DFT results

[SCAN+rVV10] Al2CO (I-42d, no. 122): directional harmonic mean hole mass ⟨1/m_h*⟩⁻¹ = 1.297 m_0, total-energy difference E − E_R-3m = 30.24 meV atom⁻¹
[GGA-PBEsol] AgAuF6 (P312, no. 149) (remark: doubtful): directional harmonic mean hole mass ⟨1/m_h*⟩⁻¹ = 1.085 m_0
[GGA-PBEsol] Cd4SnS5 (Imm2): directional harmonic mean hole mass ⟨1/m_h*⟩⁻¹ = 2.644 m_0
[GGA-PBEsol] Cs2LiIrCl6 (P-3m1) (remark: doubtful): directional harmonic mean hole mass ⟨1/m_h*⟩⁻¹ = 2.559 m_0